Simulation summary

Within DFT (r2SCAN), the (10-10) wurtzite aluminium phosphide surface (10.0 Å film) is found to have a VBM depth below vacuum of 5.93 eV.
Experimentally, GaAs (F-43m) has an ionisation energy of 5.47 eV (vacuum-cleaved surface). The (10-10) surface of wurtzite GaAs (space group P63mc) (3.4 Å film) was studied in DFT (PBEsol), where its VBM depth below vacuum equals 5.22 eV.